Simulation summary

Cd3 V1 [#221], uniaxial strain ε = -1.5% along [110]; DFT (r2SCAN) (remark: not the ground state); crystallographic density Dx: 8.199 g/cm3; average nearest-neighbor distance: 2.988 Å; smallest first-neighbour distance of vanadium: 2.988 Å; longest V–X distance (X = first-shell neighbor): 3.040 Å; average lateral strain: 0.527 %
α-PbO2-type tin dioxide [#60]; vdW-DF-cx (remark: doubtful: it includes the strain energy of another functional's geometry); heat of formation: -1.87 eV atom⁻¹; vs measured: SnO2 (P42/mnm): formation enthalpy = -590 kJ/mol
O4 Sn1 W1 [#52], under +3.6% shear between [010] and [001]; MACE-MPA-0+D3(BJ) (machine-learned potential); strain energy: 2.295 meV/atom; σ_shear: 1.440 GPa
Cu2 Se2 Sn1 Te2 Zn1 [#1], 67% unlike-species pairs, P1 ordering; DFT (PBEsol); lattice constant a: 5.869 Å; b-axis lattice constant: 5.871 Å; unit-cell parameter c: 7.171 Å; crystallographic density Dx: 5.955 g/cm3; average nearest-neighbor distance: 2.466 Å
RuCo2CuAl4 [I4/mmm], +0.75% biaxial strain in the (001) plane; DFT (r2SCAN); lattice constant a: 3.975 Å; unit-cell parameter c: 12.39 Å; crystallographic density Dx: 6.622 g/cm3; average nearest-neighbor distance: 2.460 Å; smallest first-neighbour distance of cobalt: 2.418 Å; longest Co–X distance (X = first-shell neighbor): 2.496 Å
As1 Hf4 Ni1 [#124]; hybrid DFT (HSE06); mean atomic volume: 18.6 Å^3/atom
P4 S3 Se2 [#15]; r²SCAN+D3(BJ); hole effective mass (harmonic mean over directions): 0.748 m_e; median photon energy hν for optical transitions: 4.345 eV
TiCo7 [P-6m2]; vdW-DF2 (remark: doubtful); calculated electronic band gap: 0.00 eV
As2 Ti1 V1 [#26]; DFT (r2SCAN); compression modulus: 124 GPa
EuAuP [I-4m2]; PET-OMat-S (machine-learned potential); compression modulus: 69 GPa
CuGa2PS2 [I-4m2], +1.5% uniaxial strain along [001]; hybrid DFT (HSE06); calculated minimum vertical band gap: 1.612 eV; hole effective mass (harmonic mean over directions): 0.404 m_e
Be1 Mg2 Te3 [#36]; mBJ; hole effective mass (harmonic mean over directions): 0.505 m_e; median photon energy hν for optical transitions: 5.706 eV
Ni8CuAu3 [P-6m2], at 1.5 GPa; GAM (remark: doubtful); magnetic moment: 0.36 μB/atom
InCoS2 [R-3m]; DFT (LDA); heat of formation: -0.63 eV atom⁻¹
Ag2 Li1 Sb1 Se4 [#82]; GW (G0W0 from r²SCAN); calculated minimum vertical band gap: 1.171 eV
Se5 Tl2 [#12]; OFR2; average electron effective mass: 0.17 m_e